[DD-r2SCAN] zincblende aluminum arsenide (F-43m), chromium-on-aluminum substitution (Cr_Al), net spin 2 μB at charge +1 and 3 μB at charge 0 (remark: may be a broken-symmetry spin state; such values missed their lab check): vertical emission energy for radiative capture of an electron by the defect in charge state +1 = 1.67 eV, vertical excitation energy from the defect level to the CBM, initial charge state 0 = 2.06 eV, vertical emission energy for radiative hole capture at charge state 0 = 0.29 eV, vertical hole photoionization energy of the defect in charge state +1 = 0.68 eV